PBEsol+U run on tetragonal BeZn4S5 (I-4m2, tetragonal) finished: hole effective mass m_h* harmonically averaged over directions = 0.452 m₀
rSCAN run on monoclinic Pb3Sn2Se2Te3 (C2/m, monoclinic) finished: hole effective mass m_h* harmonically averaged over directions = 0.092 m₀
r2SCAN+D3(BJ) run on orthorhombic WSTe (Imm2, orthorhombic), 2D sheet, 2-layer stack finished: hole effective mass m_h* harmonically averaged over directions = 2.680 m₀
DFT-PBEsol run on monoclinic Ag2In2TeS3 (C2, monoclinic) (remark: doubtful: the gap is so narrow that the bands may be inverted) finished: hole effective mass m_h* harmonically averaged over directions = 0.115 m₀
HISS run on Li2PtO3 (C2/m) (remark: doubtful) finished: hole effective mass m_h* harmonically averaged over directions = 1.780 m₀
DFT (LDA) run on InGaSTe (R3m), sheet, 1 layer finished: hole effective mass m_h* harmonically averaged over directions = 0.199 m₀
hybrid DFT (HSE06) run on AlB7Sb8 (Imm2) finished: hole effective mass m_h* harmonically averaged over directions = 0.253 m₀, mixing energy relative to AlSb and BSb in the P42/mnm structure = 111.0 meV per atom
r2SCAN+D3(BJ) run on monoclinic Na5Cl4Br (C2/m, monoclinic) (remark: doubtful) finished: hole effective mass m_h* harmonically averaged over directions = 1.631 m₀